Computed values

When a silver film strained to the in-plane lattice constant of bare TiC(100) (2 monolayers) is calculated with r2SCAN+rVV10, the work function is 3.65 eV, the shortest distance from the first layer to substrate C is 2.20 Å, the Bader charge per atom of the first layer is 0.02 e, the magnitude of the top layer's Hirshfeld spin moment per atom is 0.00 μB and the top layer's d-band centre relative to the Fermi level is -4.37 eV.

We ran r2SCAN+rVV10 on the reaction HF(g) → HF(surface, split or whole) on fluorinated monoclinic ZrO₂(1̄11) (restructured, F-bearing) after a surface uptake of 0.8 HF nm⁻² (1.33 nm² cell) (remark: not checked against measurements; a rebuilt layer, which a real surface needn't reach) and found that its mean reaction energy (from zero up to this coverage) is -1.19 eV.